compound; symmetry; case; method; remark; result
Al2O3; -; recoiling Al atom, corundum structure, bonded to 6 O, 190-atom cell at 0 K, kicked about 3° off [000-1], 61° from pointing at a bonded neighbour, on a line that passes 0.2 Å from the Al atom 3.8 Å ahead; r²SCAN molecular dynamics; "this method missed its lab check in oxides; from the kinematics of one head-on collision with a free atom"; "minimum incident H ion energy to transfer the threshold displacement energy (any surviving defect) 108 eV; minimum incident He ion energy to transfer the threshold displacement energy (any surviving defect) 33.3 eV; minimum incident B ion energy to transfer the threshold displacement energy (any surviving defect) 18.4 eV; minimum incident F ion energy to transfer the threshold displacement energy (any surviving defect) 15.5 eV; minimum incident Ar ion energy to transfer the threshold displacement energy (any surviving defect) 15.6 eV; minimum incident As ion energy to transfer the threshold displacement energy (any surviving defect) 19.3 eV"
β-Si3N4(0001) (NH2: 6.0 nm⁻², NH: 6.0 nm⁻²); -; "band of the twist of NH2 bonded to Hf and Si (the higher in wavenumber of 2 such; one mode per cell) at the reacting site after the step N-H* + N-HfCl3* → (N)2HfCl2* + HCl (earlier: HfCl4 binds at N-H and loses Cl as HCl), cell area 1.5 nm²"; DFT (PBEsol); "such values missed their lab check in r2SCAN+rVV10; another conformer than in r2SCAN+rVV10; the product may have lower forms"; harmonic wavenumber 952 1/cm
GaN(10-10) (clean surface); -; "N atom (in C4H13N2Si; bonded to 2 C and Si) of reacted SiH(NMe2)3 (split into C4H13N2Si (on Ga and N) and C2H6N (on Ga)), adsorption density 1.01 nm⁻²"; r²SCAN+rVV10; other products may be lower; "bonded N–C distance 1.45 Å; bonded N–Si distance 1.71 Å; vertical offset Δz from the highest non-H atom of the pre-adsorption surface 2.9 Å"
short-circuited TiN(111)/HfO2(001)/TiN(111) capacitor with a polar Pca2_1 film and Ti-terminated electrodes; -; 8 cation planes thick, rock-salt TiN strained to fit the film, abrupt single-domain model, polarization counted from cubic fluorite, with 1 O removed for each outermost cation at its top interface, polarized toward the top interface; RPBE on r²SCAN+rVV10 geometries; not checked against measurements; electric field in the film perpendicular to the interfaces (positive in the polarisation direction) -3.7 MV/cm
Al(111) (clean); -; "band of the antisymmetric N-C stretch of CH3 bonded to N (mixed with the rock of CH3 bonded to N; the lower in wavenumber of 2 such; one mode per cell) at the reacting site after the step SiMe3* → SiMe2* + Me* (earlier: SiMe3(NMe2) dissociates at its bond to NMe2), cell area 1.1 nm²"; rev-vdW-DF2; "such values missed their lab check in r2SCAN+rVV10; the product may have lower forms"; harmonic wavenumber 1011 1/cm
amorphous In-Ga-Zn oxide (In:Ga:Zn = 1:4:1); -; "Zn atom (bonded to 5 O; 3.84 Å from the defect) at an O vacancy with one H 2.0 Å away (charge -1; as H on metal; the missing O was bonded to 1 In and 2 Ga; the metals nearest to the vacant site are Ga at 1.5 Å, In at 1.6 Å, Ga at 2.3 Å, Ga at 3.3 Å and Zn at 3.6 Å)"; LAK on r²SCAN geometries; "such values missed their lab check; a learned potential made the glass; metals trap two of the electrons, and in HSE06 such forms are almost never as stable as charge +1"; ⁶⁷Zn quadrupolar coupling constant C_Q -17.0 MHz
OH-terminated α-cristobalite SiO2(101) bearing 4.9 single Si–OH groups per square nanometer; -; "Cl atom (in C6H18ClInSbSi2; bonded to In; accepting an H bond from O) of the adsorbed product of the step O-InCl2* + Sb(SiMe3)3 → O-InCl(Sb(SiMe3)2)* + SiMe3Cl (earlier: InCl3 monomer binds at O-H and loses Cl as HCl), adsorption density 0.61 nm⁻²"; r²SCAN on r²SCAN+rVV10 geometries; the product may have lower forms; Q_Bader of Cl (ground state) -0.63 e
cubic SiC (3C, F-43m) with 3.12% of the carbon atoms replaced by oxygen (1.5×10²¹ cm⁻³); -; ordered neutral dopants, r2SCAN lattice parameters of the pristine host, site symmetry 3m; r2SCAN meta-GGA; "the same calculation in HSE06 missed its lab check; another form is close in energy, and other methods may prefer it"; Δm*_opt/m*_opt due to SOC (rigid-band undoped host, same electron count) 0.0 %
alpha-Ge; -; substitutional sulfur dopant paired with a substitutional boron dopant, at the measured lattice, charge 0, spin 1/2, about Cs symmetry, nucleus: Ge with 4 Ge at 2.44 to 2.45 Å, 3.95 Å from the atom with the most spin; r²SCAN on HSE06 geometries; the isotropic part lacks core polarization; "isotropic component of the germanium-73 hyperfine tensor -21.0 MHz; ⁷³Ge dipolar hyperfine constant T (A∥ = a_iso + 2T) -1.92 MHz"
polar orthorhombic (Pca21) ZrO2 with Y on 3.12% of the cation sites, Gd on 3.12% of the cation sites and compensating vacancies on 1.56% of the O sites; -; stress-free, one quasi-random Zr30YGdO63 cell, uniform polarization reversal with the polar and spacer layers swapping roles; r²SCAN+rVV10; "this method missed its lab check; real films switch at far lower fields"; "intrinsic coercive field from the maximum slope of the switching path, forward 7.6 MV/cm; intrinsic Ec from the steepest slope of the path (backward) 5.5 MV/cm"
the aqueous cleavage of the Si-O bond of SiF3-OAl(OH)3⁻ (a cluster model of a silicate of Al) by water (helped by H3PO4); -; 3 further explicit waters, etchant at 1 mol/L, associative path; ωB97M-V/SMD//B3LYP-D4; "this method missed its lab check; the vibrations don't confirm a saddle; includes the metal's uptake of water; the metal may hold too few waters; forms with a further bridge, which can be much lower, were left out"; relative free energy ΔG of the Si–O bond-breaking transition state TS5 at 25 °C (separated reactants taken as zero) 32.4 kJ/mol
gaseous TeCl(NHtBu); -; name: (tert-butylamido)chlorotellurium; G0W0@ωB97X-D3(BJ)//ωB97X-D3(BJ); not checked against measurements; "ionisation energy of occupied level 14, counted from the highest, degenerate levels grouped 16.4 eV; ionisation energy of occupied level 15, counted from the highest, degenerate levels grouped 18.5 eV; ionisation energy of occupied level 16, counted from the highest, degenerate levels grouped 19.7 eV; ionisation energy of occupied level 17, counted from the highest, degenerate levels grouped 22.6 eV; ionisation energy of occupied level 18, counted from the highest, degenerate levels grouped 24.5 eV; ionisation energy of occupied level 19, counted from the highest, degenerate levels grouped 24.7 eV"
monoclinic ZrO2; P21/c; Ti on Zr's site next to a vacancy of O, charge 0, spin 1, on the O site with 3 Zr at a mean 2.09 Å, about C1 symmetry, nucleus: Ti with 6 O at 2.04 to 2.28 Å, part of the defect and with the most spin; DD-PBE0 on HSE06 geometries; -; spin-up minus spin-down electron count in the atom's Voronoi cell 1.244 electrons
amorphous indium gallium zinc oxide with an atomic ratio of In:Ga:Zn = 1:3:6; -; "O atom (bonded to 1 In, 1 Ga and 1 Zn; 3.24 Å from the defect) at an O vacancy with one H 2.5 Å away (charge -1; as H on metal; the missing O was bonded to 1 Ga and 2 Zn; the metals nearest to the vacant site are Zn at 1.3 Å, Ga at 1.7 Å, Ga at 2.8 Å, Zn at 2.9 Å and Zn at 3.4 Å)"; r2SCAN meta-GGA; "not checked against measurements; a learned potential made the glass; metals trap two of the electrons, and in HSE06 such forms are almost never as stable as charge +1; without the cell's charged background, about 0.2 eV higher per unit of positive charge; with the core hole its sign may differ"; "initial-state contribution to the O 1s binding energy shift from the average over O atoms in the defect-free film 0.00 eV; initial-state contribution to the O 1s binding energy shift, referenced to the same atom with no defect present -0.25 eV"
a free-standing (111) film of 6 cation layers cut from polar orthorhombic (Pca21) HfO2; -; polar axis c, 1×2 cell, with 2 × (OH⁻ added on the positive face and H⁺ added on the negative face), doped with 2 La for Hf and 1 O vacancy per 90 Å² cell, dopants in the outermost cation layer at the polarization's positive face; LDA on r²SCAN+rVV10 geometries; not checked against measurements; reaction energy for La doping that consumes hexagonal La2O3 and yields monoclinic HfO2 -1.692 eV per La
4H-SiC; -; nitrogen in an interstitial position paired with a titanium-for-silicon substitution, 4H polytype, charge +2, spin 1/2, on the quasi-cubic site of Si, about Cs symmetry, nucleus: N with 1 C at 1.26 Å, 1 Si at 1.83 Å and 1 Ti at 2.15 Å, part of the defect and with the most spin; HSE06 hybrid DFT; -; "¹⁴N isotropic hyperfine coupling constant 23.7 MHz; ¹⁴N anisotropic hyperfine constant b (A∥ = a + 2b) 29.4 MHz; ¹⁴N quadrupole coupling constant e²qQ/h 2.19 MHz; nuclear quadrupole coupling asymmetry η 0.66; spin-up minus spin-down electron count in the atom's Voronoi cell 0.522 electrons; spin-up minus spin-down s occupation in the atom's PAW sphere 0.015 electrons"
elementary step WO(CH3)Cl3* + H* → WOCl3* + CH4* on W(110); -; -; rev-vdW-DF2; this method puts whole depositions too far uphill; ΔrE for separately adsorbed species -0.25 eV
surface reaction BH3_ads → BH2_ads + H_ads on Mo(110) with 4.5 × 10¹⁴ cm⁻² of preadsorbed N(CH3)2; -; surface cell area 1.12 nm²; harmonic transition-state theory on RPBE//rev-vdW-DF2; the layer rearranges into a higher form than its reference, and a lower one may exist; "lg(k_fwd/s⁻¹) at 200 °C 12.7; lg(k_fwd/s⁻¹) at 300 °C 12.8; lg(k_fwd/s⁻¹) at 400 °C 12.9; log₁₀(k_−1/s⁻¹), reverse step, per site with θ = 1 for each reacting adsorbate, T = 300 °C 10.1"
amorphous GaZnO_x (Ga/Zn = 1/2); -; "O atom (bonded to 4 Zn; 2.99 Å from the defect) at an O vacancy holding one H (charge -1; as H on metal; the missing O was bonded to 1 Ga and 3 Zn; nearest metals Zn at 1.7 Å, Ga at 1.9 Å, Zn at 1.9 Å, Zn at 2.0 Å and Zn at 3.5 Å)"; r2SCAN meta-GGA; "not checked against measurements; a learned potential made the glass; it may ionize in a larger cell; metals trap two of the electrons, and in HSE06 such forms are almost never as stable as charge +1; without the cell's charged background, about 0.2 eV higher per unit of positive charge; with the core hole its sign may differ"; "initial-state contribution to the O 1s binding energy shift from the average over O atoms in the defect-free film -0.63 eV; initial-state contribution to the O 1s binding energy shift, referenced to the same atom with no defect present -0.28 eV"
the reaction SiH3Cl* → SiH3* + Cl* on Co/Si-terminated CoSi(100) precovered with 3.4 CH2CHCH2 per nm²; -; 1.17 nm² cell; optB88-vdW//rev-vdW-DF2; "not checked against measurements; the layer rearranges into a higher form than its reference, and a lower one may exist; it may split as it lands"; ΔrE for separately adsorbed species -0.23 eV
one N2 molecule on suspended single-layer hexagonal BN with a 10-atom vacancy of two fused hexagonal rings, each of the 8 rim atoms bearing one H; -; the two faces of the relaxed defect are inequivalent, one labelled upper; rev-vdW-DF2 on r²SCAN+rVV10 geometries; "r2SCAN+rVV10 missed its lab check on the few such cases measured; partly strain, at r2SCAN+rVV10's lattice constant"; barrier to pass through the sheet from its deepest physisorption well 0.28 eV
SiH3Cl* → SiH3* + Cl* over Si-terminated TaSi2(10-12) in the presence of 7.9 CH3 per nm²; -; surface cell area 1.53 nm²; harmonic transition-state theory on r²SCAN+rVV10//rev-vdW-DF2; "the same calculation in rev-vdW-DF2 missed its lab check on clean surfaces' barriers; the layer has a lower arrangement that the search missed; the barrier may be far too high, as the path may not begin at the reactant's lowest pose; the saddle has no imaginary mode on a rigid slab; the surface itself rearranges; further bonds break past the saddle"; log10 of the reactive sticking coefficient at 300 °C, neglecting site blocking by the layer -10.4
a free-standing (10-10) film of 6 cation layers cut from wurtzite (P63mc) GaN; -; 2×1 cell, bare, doped with 1 Al for Ga per 33 Å² cell, dopants in the outermost cation layer; PBEsol on r²SCAN+rVV10 geometries; the same calculation in r2SCAN+rVV10 missed its lab check; E(Al in the given layer) − E(Al at the film center) -0.075 eV per Al
the aqueous cleavage of the Si-N bond of Si(NH2)3-NH2 (a cluster model of silicon nitride) by OH⁻; -; 1 further explicit water, etchant at 1 mol/L, associative path; DLPNO-CCSD(T)/CBS//B3LYP-D4 plus ωB97M-V/SMD solvation; "this method missed its lab check; a structure keeps a stray imaginary mode; with so few waters the separated reactants lie too high, so the etchant seems too reactive"; G(reactant complex) − G(separated reactants) at 25 °C 23.2 kJ/mol
Si0.5Ge0.5(100)-(2×1), with one Cl on each dimer atom; -; etch step (*Ge)(*Si)(*SiCl)GeCl + Cl2(g) → (*Ge)(*Si)GeCl2 + *SiCl2 (Cl2 breaking the Ge-Si dimer bond), at the Ge that starts bonded to Cl at 2.16, Si at 2.41, Si at 2.47 and Ge at 2.44 Å, whose 2.47 Å bond breaks, 1.22 nm² cell; r²SCAN+rVV10; one random arrangement of the alloy; outward dipole moment of the cell with the products adsorbed, relative to the unreacted surface 0.01 e Å
amorphous InGaO_x (In/Ga = 1/2); -; "Ga atom (bonded to 4 O; 3.61 Å from the defect) at an O vacancy (charge 0; the missing O was bonded to 2 In and 1 Ga; nearest metals In at 1.6 Å, Ga at 1.8 Å, In at 2.7 Å, Ga at 3.0 Å and Ga at 3.3 Å)"; LAK on r²SCAN geometries; "such values missed their lab check; a learned potential made the glass"; gallium-71 quadrupolar coupling C_Q 19.7 MHz
2H-AlN; -; nitrogen vacancy paired with a scandium-for-aluminum substitution, -2 charge state, S = 1/2, symmetry close to C1; PBEsol on HSE06 geometries; -; "net spin magnetization summed over all Al sites 0.45 electrons; net spin magnetization summed over all N sites 0.22 electrons; net spin magnetization summed over all Sc sites 0.33 electrons"
surface reaction SiClN(CH3)2_ads → SiN(CH3)2_ads + Cl_ads on CoSi2(110), Co/Si termination; -; -; harmonic transition-state theory on rev-vdW-DF2; this method missed its lab check on barriers; "lg(k_fwd/s⁻¹) at 200 °C 10.1; lg(k_fwd/s⁻¹) at 300 °C 10.8; lg(k_fwd/s⁻¹) at 400 °C 11.3; log₁₀(k_−1/s⁻¹), reverse step, per site with θ = 1 for each reacting adsorbate, T = 300 °C 6.5"
amorphous GaZnO_x (Ga/Zn = 1/1); -; "Zn atom (bonded to 4 O; 3.53 Å from the defect) at interstitial H (charge +1; as a hydroxyl; nearest metals Ga at 2.4 Å, Ga at 2.5 Å, Ga at 2.6 Å, Zn at 2.9 Å and Zn at 3.1 Å)"; r2SCAN meta-GGA; "not checked against measurements; a learned potential made the glass; includes a lasting rearrangement of the glass; without the cell's charged background, about 0.2 eV higher per unit of positive charge; with the core hole its sign may differ"; "initial-state contribution to the Zn 1s binding energy shift from the average over Zn atoms in the defect-free film 0.12 eV; initial-state contribution to the Zn 1s binding energy shift, referenced to the same atom with no defect present -0.07 eV"
Ir(111) (clean); -; band of the umbrella of CH3 bonded to Ir (one mode per cell) at the reacting site after the step SiMe3* → SiMe2* + Me* (earlier: SiMe3(NMe2) dissociates at its bond to NMe2), cell area 1.0 nm²; DFT (PBEsol); "such values missed their lab check in r2SCAN+rVV10; the product may have lower forms"; harmonic wavenumber 1131 1/cm
a parallel bilayer of MgCl2 on PtSe2 sliding from AbC AbC to AbC BcA stacking; -; sites lettered from the bottom, anions in capitals, strained to a common lattice; DFT-LDA; not checked against measurements; "unit cell length a 3.636 Å; electrostatic potential step change (top − bottom, in vacuum) -98.4 mV; 2D ferroelectric polarization (half the magnitude of the out-of-plane dipole change per area on switching) 0.436 pC/m; Eb for sliding from AbC BcA stacking 13.74 meV per unit cell; sliding barrier per area (out of AbC BcA stacking) 1.200 meV/Å²; sliding barrier out of AbC AbC stacking 9.79 meV per unit cell"
hydroxylated wurtzite ZnO(0001) with a bridging OH density of 5.6 × 10¹⁴ cm⁻²; -; "C atom (in C5H14NOSn; bonded to 3 H and N; one of 2 alike) of the adsorbed product of the step O-Sn(iPr)(NMe2)2* + H2O → O-Sn(iPr)(NMe2)(OH)* + HNMe2 (earlier: Sn(iPr)(NMe2)3 binds at O-H and loses NMe2 as HNMe2), adsorption density 0.92 nm⁻²"; PBEsol ΔSCF on r²SCAN+rVV10 geometries; "its lab check passed, but had no case like this; the slab has an unscreened polarization field; the slab's own field lowers the top's lines by roughly 0.2 eV against the substrate's; the product may have lower forms"; C 1s BE (vs. E_vac of the adsorbate-free surface, one-point calibration to experiment) 288.62 eV